Calculated properties

Crystal & Space group & System & Theory & Remark & Result \\
\hline
KIF$_{2}$ & No. 194 & (10$\bar{1}$0) in-plane biaxial strain of -3% & LDA+SOC & - & atomic volume 22.7 Å³ per atom \\
MoAlB$_{4}$ & No. 71 & - & PET-OMat-S (machine-learned potential) & without LO-TO splitting & top zone-centre optical mode 997 cm⁻¹ \\
ZrTa$_{2}$Mo$_{6}$ & No. 162 & - & r2SCAN & - & atomic volume 16.6 Å³ per atom \\
MgPbP$_{2}$O$_{8}$ & No. 12 & - & PET-OMAD-S (machine-learned potential) & - & bulk modulus K 72 GPa \\
AgTaCl$_{6}$ & No. 148 & (0001) in-plane biaxial strain of +1.5% & PBEsol & - & theoretical minimum direct band gap 1.879 eV \\
ordered BeSn$_{0.5}$Ge$_{0.5}$PAs & No. 5 & - & PBEsol & - & electron band mass 0.31 m_e \\
Cu2GaAlO4 & P-6m2 & - & PBEsol & - & Hill-averaged shear modulus G$_{H}$ 71.68 GPa; Young's modulus E in the Hill approximation 189.2 GPa; C11 268.5 GPa; C12 83.37 GPa; C13 103.3 GPa \\
hexagonal BaBr$_{2}$ & No. 189 & uniaxial strain ∥ [1$\bar{1}$00]: -3% & GW (G0W0@r2SCAN) & - & theoretical minimum direct band gap 6.124 eV \\
ZrVI$_{6}$ & No. 162 & - & PET-OMat-S+D3(BJ) (machine-learned potential) & not the ground state & lowest zone-center optical phonon frequency (negative if imaginary) 53.60 cm⁻¹ \\
Ru2PtNi & Cmmm & - & r2SCAN & - & dimensionless electron–phonon coupling λ$_{el}$-ph 0.717; conduction-electron mean free path at 300 K 3.258 nm \\
AuBO2 & Cc & - & r2SCAN & doubtful: two programs disagree under PBEsol & lattice constant a 4.149 Å; b-axis lattice constant 12.55 Å \\
Ti3Ir & Cmcm & - & LDA & - & E$_{f}$ -0.59 eV/atom \\
TiCoAl & I4mm & -1.5% uniaxial strain along [001], other dimensions held & r2SCAN+rVV10 & - & bulk resistivity × MFP, basal plane 12.18 10⁻¹⁶ Ω m²; bulk resistivity × MFP, c direction 14.15 10⁻¹⁶ Ω m²; elastic strain energy 2.028 meV/atom; uniaxial stress σ (positive in tension) -3.238 GPa \\
K$_{2}$HfTeO$_{6}$ & No. 225 & - & PBEsol & - & lowest zone-center optical phonon frequency (negative if imaginary) 130.0 cm⁻¹; mean high-frequency relative permittivity 4.241; mean long-wavelength refractive index 2.059; optical anisotropy Δn (n$_{e}$ − n$_{o}$) 0.000 \\
InAl$_{2}$NAs$_{2}$ & No. 156 & - & r2SCAN & - & E$_{f}$ -0.47 eV/atom \\
ZrHf2Mo & P4/mmm & - & PBEsol & - & bulk modulus K 122 GPa \\